First-principles data

| Crystal | Symmetry | Case | Functional | Result |
|---|---|---|---|---|
| trigonal HgZnS$_{2}$ | P3m1 | biaxial ε$_{∥}$ = +3%, (11$\bar{2}$0) plane | r2SCAN | (11$\bar{2}$0) out-of-plane strain -2.891 % |
| NbRuRhCo | Pmmm | - | PBEsol | mean density of states in a window of roughly ±0.2 eV centred on E$_{F}$ 0.892 states/eV per atom; average Fermi velocity 4.003 10⁵ m/s |